| compound | symmetry | functional | contrast of the reflectance between polarisations at 633 nm [points] | mean ε2 of the transitions between bands from 800 to 2500 nm | mean absorption of a small sphere in water from 700 to 1350 nm [μm² per μm³] | mean absorption of a small sphere in water from 400 to 700 nm [μm² per μm³] |
|---|---|---|---|---|---|---|
| Ca4YO5 | I4/m | r2SCAN meta-GGA | 27 | 0.5 | 50.2 | 3.3 |